First-principles data

Q: What does HSE06+D3(BJ)//r2SCAN+rVV10 give for Sn_2 cluster on Si(111):H with each top-layer Si atom bonded to one H (best structure from the search, no reaction with the substrate) (remark: the same calculation in r2SCAN+rVV10 missed its lab check; rests on an intact structure that is metastable against reacting with the surface)?
A: The E$_{b}$/n relative to isolated adatoms (positive = attractive) is 0.79 eV, the reaction energy for cluster(N) → cluster(N−1) + isolated adatom, all adsorbed is 1.58 eV and the average binding energy per atom of the supported cluster, free-atom reference (positive = bound) is 1.71 eV.

Q: What does HSE06 give for the $\mathrm{Cu_{Al}}$ defect in alpha-AlF$_{3}$ (remark: a further charge may be stable; this method missed its lab check)?
A: The highest thermodynamically stable charge state is 0.00 e and the lower limit of the stable charge states is -2 e.

Task: estimate the transition-state theory on rev-vdW-DF2//r2SCAN+rVV10 result for the reaction Mo(CO)6 → Mo(CO)5* + CO on amorphous Si2N2O with 1.7 NH2, 3.4 OH and 3.4 NH per nm² (1.18 nm² cell, gas at 10 Pa) (remark: this method missed its lab check on sticking probabilities; its edge-sharing tetrahedra may be unusually reactive; one patch of a glass that a learned potential made; the slab has a lower form).
Answer: log₁₀ of the net reaction rate per surface site (s⁻¹) at 150 °C, side reactions ignored -9.1, log₁₀ of the net reaction rate per surface site (s⁻¹) at 250 °C, side reactions ignored -7.4, log₁₀ of the net reaction rate per surface site (s⁻¹) at 350 °C, side reactions ignored -6.1 and log₁₀ of the net reaction rate per surface site (s⁻¹) at 450 °C, side reactions ignored -5.2

Q: What does LAK with a full core hole on r2SCAN geometries give for an O atom (neighbours Zn at 2.05 Å (which has 4 O), In at 2.17 Å (5 O), In at 2.19 Å (3 O), In at 2.30 Å (6 O); 2.94 Å from the defect) at an O vacancy (charge 0; the missing O was bonded to 2 In and 1 Zn; nearest metals In at 1.8 Å, Zn at 2.2 Å, In at 2.5 Å, Ga at 3.3 Å and In at 3.6 Å) in InGaZnO$_{4}$ (amorphous, low density, 4.75 g/cm³) (broadened by 1 eV, energy scale aligned to the experimental peak of ZnO) (remark: not checked against measurements; a learned potential made the glass; includes a lasting rearrangement of the glass)?
A: The σ$_{peak}$ (O K-edge absorption, 1st of 4 peaks) is 1.12 Mb, the O K-edge XAS peak cross-section (peak 2 of 4) is 0.59 Mb, the oxygen K-edge X-ray absorption cross section at peak 3 of 4 is 0.69 Mb and the cross section at the 4th of 4 maxima in the O K-edge XANES is 0.47 Mb.